Calculated properties

Calculations on Co1 Ir2 Ni5 Si8 (#6) (ε_[010] = +2%, uniaxial) with GGA-PBE yield a longest center-to-vertex distance in the Co coordination polyhedron of 2.864 angstrom and an avg. transverse strain εT of -0.784 %.